Simulation summary

Calculations on the dissociation of aqueous [Sn(OH)2(H2O)] into H⁺ and [Sn(OH)3]⁻ with LC-ωPBE-D3(BJ)/SMD//B3LYP-D4 with no outer waters and a literature proton hydration energy (remark: the same calculation in ωB97M-V/SMD missed its lab check; the method's mean absolute error on like measurements is 4.1 log units) yield an acid dissociation constant (pKa) at 25 °C of 9.1. With PBE0-D3(BJ)//ωB97X-D3(BJ), we obtain for the product complex of the gas-phase reaction CoCp(CO)2 + Si(CH3)(OSiH3)3 → Co(CH3)(CO)2 + Si(OSiH3)3(cyclo[CHCHCHCHCH]) (singlet; second reactant: a molecular model of a methyl; surface modeled: a low-k organosilicate) (remark: not checked against measurements) an enthalpy change from the free reactants at 298 K of 135.5 kJ mol⁻¹. With DFT (r2SCAN), we obtain for the Ge self-interstitial (Ge_i) in zinc-blende SiGe (an ordered alloy, charge 0, atom: Si with 4 Ge at 2.38 to 2.57 Å and 3 Si at 2.89 to 2.93 Å, part of the defect) (remark: metastable, as the same atoms form a lower defect; leaves out electrons in basins with no nucleus) a Si Bader charge q (ground state) of 0.06 e and a shift in the QTAIM atomic charge of Si from its value in the defect-free crystal of -0.29 e. With DFT (PBEsol), we obtain for N migration by the interstitial mechanism in Rh (space group Fm-3m) (path: the lowest for long-range travel) (remark: a rival form or path lies close; this method missed its lab check) an energy barrier to migration with the cell volume changed hydrostatically by -1.5% of 1.483 eV, an energy barrier to migration with the cell volume changed hydrostatically by +1.5% of 1.339 eV, an Em at -2% biaxial (111) in-plane strain, most favourable orientation of 1.407 eV, an Em at +2% biaxial (111) in-plane strain, most favourable orientation of 1.030 eV, a lowest migration barrier over all orientations with uniaxial stress along [100] giving -1% strain of 1.416 eV and a lowest migration barrier over all orientations with uniaxial stress along [100] giving +1% strain of 1.380 eV. Calculations on the reaction O-H* + O-ZnEt* → (O)2Zn* + C2H6 (later ligand exchange; following O-H* + ZnEt2 → O-ZnEt* + C2H6; the grafted Zn is bonded to two O of the surface) on amorphous InGaZnO4 surface bearing 6.9 OH groups per nm² (1.16 nm² surface cell) with transition-state theory on ωB97M-V//r²SCAN+rVV10 (remark: r2SCAN+rVV10 missed its lab check on barriers; a higher saddle may lie on the way; may be largely strain; one patch of a glass that a learned potential made) yield a log10 k (k in s⁻¹) at 100 °C of -11.7, a log10 k (k in s⁻¹) at 200 °C of -6.6, a log10 k (k in s⁻¹) at 300 °C of -3.2 and a log10 k (k in s⁻¹) at 400 °C of -0.9. With r²SCAN molecular dynamics, we obtain for the recoil ejection of CH3 from the surface of α-cristobalite SiO2(101) with 2.4 OSiMe3 and 2.4 OH per nm² (single trajectory, recoil energy 5.055 eV, whole CH3 group kicked along the outward surface normal, 1 C–Si bond to the surface, group's C atom 1.00 Å below the topmost atom, 1.63 nm² cell, 0 K) a perpendicular kinetic energy E⊥ of CH3 at 108.26 fs of 0.29 eV. With r²SCAN-D4//ωB97X-D3(BJ), we obtain for gaseous Pt(acac) (name: (acetylacetonato)platinum) (remark: not checked against measurements) a vertical ionization potential of 7.21 eV, an IP_ad of 6.82 eV, an E(neutral) − E(anion) with both at the neutral equilibrium geometry of 1.15 eV, an adiabatic EA of 1.33 eV and an E(neutral) − E(anion) at the anion's equilibrium geometry of 1.81 eV. Calculations on the reaction Mo(CH2CHCH2)Cp(CO)2* → Mo(CH2CHCH2)(CO)2* + (Cp)* on Mo(110) with RPBE//rev-vdW-DF2 (remark: it probably has a faster way to split; DFT didn't follow the whole path) yield an intrinsic activation energy of the surface step, from the adsorbed reactant of 1.63 eV and a TS energy vs. gas-phase reactant of -0.70 eV. With r²SCAN+rVV10, we obtain for the reaction BH2* → BH* + H* (decomposition of an adsorbed fragment; the group's H moves to a surface Si atom that is three or more bonds from its site, and its B atom bonds to a surface Si atom that is two bonds from its site) at the two atoms of one dimer (Si-BH2 and Si-H) on otherwise clean Si(001)-2×1, strained by −1.5% in its plane (2.29 nm² cell) (remark: a state with two lone dangling bonds may have a lower, spin-polarized form; the initial surface has a lower form; the surface rearranged as it relaxed) a zero-point energy correction to the reaction energy of -0.01 eV. With DFT (r2SCAN), we obtain for the (111) lamella of four hexagonal-stacked layers in Ag (space group Fm-3m) (for the pair of bounding faces) (remark: rough) an expansion normal to the fault plane of 0.04 Å. With scalar-relativistic MP2, we obtain for the Ga + Rb system (two neutral atoms in free space) (lowest-lying state found, measured from the free-atom dissociation limit) (remark: not checked against measurements) an interatomic potential at 0.4 Å of 3503.0 eV, an interatomic potential at 0.45 Å of 2503.1 eV, an interatomic potential at 0.5 Å of 1829.5 eV, an interatomic potential at 0.6 Å of 1048.5 eV, an interatomic potential at 0.7 Å of 579.4 eV and an interatomic potential at 0.8 Å of 337.0 eV. Calculations on the surface step CH2C(C)CH* + O* → CH2C(C)C* + OH* on the (0001) face of ruthenium with rev-vdW-DF2 yield a TS C···H distance (bond cleavage) of 1.51 Å, a H–O distance in the transition state, forming bond of 1.27 Å, an imaginary frequency of the transition state (magnitude, rigid slab) of 1674 cm⁻¹, a Bader charge on the adsorbate in the transition state (net) of -1.65 e and a ZPE correction to the forward barrier of -0.18 eV. With hybrid DFT (HSE06), we obtain for a Be substitutional on Al (BeAl) in Al1 Sb1 (space group F-43m) (net charge -1 e) an on-site IFC of Be (isotropic) of 6.1 eV/Å². With ωB97M-V//ωB97X-D3(BJ), we obtain for the gas-phase dissociation (SiF3)2O⁻ → SiF3OSiF2⁻ + F (parent molecule: hexafluorodisiloxane) (remark: not checked against measurements; the ion is at best metastable) a D(0 K) of 4.09 eV. Calculations on the gas-phase dissociative ionization e⁻ + ZrCp(NH2)3 → Zr(NH2)3⁺ + Cp + 2 e⁻ with r²SCAN-D4//ωB97X-D3(BJ) (remark: not checked against measurements) yield a thermodynamic threshold energy at 0 K of 9.63 eV. With rev-vdW-DF2, we obtain for the reaction CH3N(CH3)CH2C(CH3)O* → CH3N(CH3)CH2C(CH2)O* + H* on Cu(111) (remark: this method missed its lab check) an intrinsic activation energy of the surface step, from the adsorbed reactant of 0.92 eV and a TS energy vs. gas-phase reactant of 0.06 eV. With hybrid DFT (HSE06), we obtain for a Li substitutional on Ga (LiGa) in beta-Ga2O3 (at the Ga site with 4 O neighbors (average distance 1.84 Å), spin moment 3 μB in the +1 charge state and 2 μB in the 0 charge state, with the 0 charge state in a metastable structure) (remark: the spin is unsure; other motions may carry the capture; the carrier moves to other atoms on the way, and a lower barrier may exist; such barriers missed their lab check, and real ones can be far lower) a Marcus barrier for conduction-band electron capture by the +1 charge state of 0.92 eV. Calculations on an O atom (bonded to 1 In and 2 Ga; 3.41 Å from the defect) at an O vacancy (charge 0; the missing O was bonded to 2 In, 1 Ga and 1 Zn; nearest metals In at 1.4 Å, Ga at 1.6 Å, In at 2.5 Å, Zn at 2.6 Å and Ga at 3.7 Å) in amorphous 1:3:2 indium-gallium-zinc oxide with HSE06 on r²SCAN geometries (remark: such values missed their lab check; a learned potential made the glass) yield a ¹⁷O quadrupole coupling constant (C_Q) of 5.39 MHz. With ωB97M-V/C-PCM//B3LYP-D4, we obtain for Si–O bond cleavage in Si(OH)3-OB(OH)3⁻ (borosilicate glass cluster model) by HF in aqueous solution (explicit solvation by 3 further H2O, 1 mol dm⁻³ etchant, by an associative mechanism) (remark: this method missed its lab check) a Gibbs free energy of the reactant complex relative to the separated reactants at 25 °C of -12.2 kJ mol⁻¹, a G(TS1) − G(separated reactants) for Si–F bond formation with H transfer at 25 °C of 61.8 kJ mol⁻¹, a relative Gibbs energy of the intermediate adduct (25 °C, separated reactants taken as zero) of -2.5 kJ mol⁻¹, a Gibbs free energy change ΔG on going from the separated reactants to the second TS (Si–O scission) at 25 °C of 4.4 kJ mol⁻¹ and a relative Gibbs energy of the post-reaction complex (25 °C, separated reactants as zero) of -24.3 kJ mol⁻¹. With DFT (r2SCAN), we obtain for interstitial Na (Na_i) in Al7 B1 N8 (space group Cm) (ordered alloy) (remark: this charge state isn't settled) a Na–N nearest-neighbour bond length for charge -1 of 2.04 Å. Calculations on the Ni2 Si1(011) surface (space group Pnma) (outer planes as cut: Ni2/Ni2/Si2/Si2 at depths of 0.0/0.9/1.0/1.9 Å, axes: 5.0 × 3.7 × 7.0 Å) with RPBE//rev-vdW-DF2 (remark: not checked against measurements) yield an E_vac − EF of 4.41 eV. Experimentally, Ni2 Si1 (Pnma) has a work function of 4.9 eV. With r²SCAN-D4/SMD//B3LYP-D4, we obtain for the rupture of the Si–N linkage of Si(NH2)2F–NHSiH3 (a molecular model of silicon nitride) by HF and H3O⁺ acting together in water (3 extra explicit H2O, [preassociated etchant] = 1 M, associative mechanism) (remark: this method missed its lab check; the change with temperature is unreliable; probably overstates the barrier, as another protonated group would leave first; ωB97M-V's Si-N barriers are far below those from measured etch rates) a decadic logarithm of the Eyring–Polanyi rate per bond in s⁻¹ at 80 °C with the pre-formed etchant complex at 1 mol dm⁻³ of 9.1. With DFT (r2SCAN), we obtain for Cl at the coincidence-site interface formed by Ir(111) and wurtzite-type AlN(000-1) with N termination (interfacial solute density of one atom per 0.77 nm², 4:3 surface cells in coincidence at 30°, AlN side strained by 1% and 1%) (remark: not checked against measurements; an idealized interface, with no sites tried inside the AlN) a surface segregation energy E_seg^surf relative to substitution in bulk Ir, solute on the Ir fracture surface (negative if bound) of -7.06 eV. Calculations on rutile TiO2 codoped with 1 La_Ti and 1 F_O per 8 f.u. (lowest-energy configuration found, relaxed to zero stress, space group P1, parent rutile axes with a ≤ b) with DFT (PBEsol) (remark: the same calculation in r2SCAN+rVV10 missed its lab check; the rutile cell is partly reconstructed; the cell is polar, so this may be a frozen ferroelectric's response; undoped rutile TiO2 comes out much too soft) yield a frequency of the a-polarised soft phonon of 211 cm⁻¹, a soft-mode frequency (E ∥ b) of 211 cm⁻¹, a frequency of the soft mode polarized along c of 205 cm⁻¹, a relative weight of the soft mode in the phonon part of the permittivity (E ∥ a) of 0.22, a soft-mode share of the b-axis lattice permittivity of 0.19 and a fraction of the c-axis ionic permittivity due to the soft mode of 0.14. Calculations on an In atom (with a share of the trapped electrons; neighbours O at 2.10, 2.17, 2.31 and 2.37 Å; nearest metal In at 2.78 Å; 2.68 Å from the defect) at interstitial H (charge -1; as a hydroxyl; nearest metals Ga at 2.5 Å, In at 2.7 Å, Ga at 2.8 Å, In at 3.1 Å and Ga at 3.3 Å) in amorphous indium gallium oxide with an atomic In:Ga ratio of 1:1 with r²SCAN ΔSCF (remark: not checked against measurements; a learned potential made the glass; it may ionize in a larger cell; metals trap two of the electrons, and in HSE06 such forms are almost never as stable as charge +1; includes a lasting rearrangement of the glass; without the cell's charged background, about 0.2 eV higher per unit of positive charge) yield a ΔBE(In 3d) relative to the In mean in the defect-free film of -0.76 eV. With DFT (PBEsol), we obtain for Al-doped monoclinic HfO2 (P21/c) with Al on 6.25% of cation sites and charge-compensating vacancies on 1.56% of O sites (coherent with the (001) plane of the polar phase at +1% biaxial strain, in its own most stable orientation, one SQS supercell (Hf30Al2O63)) (remark: not checked against measurements) an orientationally averaged static dielectric constant, clamped cell of 17.6, a clamped out-of-plane static permittivity, with the long and twofold axes both in the film plane of 20.4, a mean high-frequency relative permittivity of 4.83, a lowest principal low-frequency permittivity at constant strain, electronic plus ionic of 14.9, an intermediate principal static κ at fixed strain of 17.6 and an ε_max^S (static, largest principal value) of 20.5. With CCSD(T)//ωB97X-D3(BJ), we obtain for the gas-phase dissociative ionization e⁻ + GeMeBr3 → GeMeBr2 + Br⁺ + 2 e⁻ (remark: not checked against measurements) a thermodynamic threshold energy at 0 K of 15.04 eV. Calculations on Cs adatom on a free-standing 1T-PtSe2 monolayer containing a single top-layer Se vacancy (as adsorbed, bottom-side approach) with r²SCAN+rVV10 yield a Bader charge of Cs of 0.88 e, a Hirshfeld spin moment of Cs of 0.00 μB, a total spin moment of the cell of 1 μB and a closest Cs–Se distance of 3.44 Å. Calculations on complex of one oxygen vacancy and 2 hydrogen atoms near the a-HfO2/a-InGaZn4O7 interface (within non-crystalline InGaZn4O7, 0.9 Å from interface no. 2) with hybrid DFT (HSE06) (remark: one site in one model; the passivant doesn't stay bonded at the defect; a nearby site is lower; a lower state of another sort isn't counted; includes a wider rearrangement of the stack; this method missed its lab check) yield a (+4/+2) charge transition level above the VBM of amorphous InGaZn4O7 of 1.29 eV. With DD-PBE0 on HSE06 geometries, we obtain for In on Hf's site in monoclinic HfO2 (space group P21/c) (charge 0, spin 1/2, about C1 symmetry, nucleus: O with 3 Hf at 2.16 to 2.25 Å and 1 In at 2.22 Å, 2.62 Å from the atom with the most spin) (remark: a lower, rearranged state exists) a ¹⁷O A_iso of -1.03 MHz, an electron–nuclear dipolar coupling constant T for ¹⁷O (A∥ = A_iso + 2T) of -3.91 MHz, an e²qQ/h for ¹⁷O of -1.24 MHz and an atomic spin population (Voronoi partitioning) of 0.021 electrons. Calculations on interstitial helium at a coherent (111) twin boundary in Se1 Zn1 (space group F-43m) (rotation-type twin, total supercell charge 0) with HSE06 on r²SCAN geometries (remark: not checked against measurements) yield a minimum segregation energy over the fault sites (E_seg < 0 when bound) of -0.140 eV. With PBEsol on r²SCAN+rVV10 geometries, we obtain for an unsupported 5-cation-layer (111) slab cleaved from ferroelectric o-Hf0.5Zr0.5O2 (Pca21) (c-axis polarization, plane-by-plane Hf/Zr alternation, top and bottom each with 4 NH in place of O per 45 Å² cell) (remark: not checked against measurements) a relative energy of the parent bulk polymorph, referenced to bulk monoclinic P21/c of 55.2 meV per cation.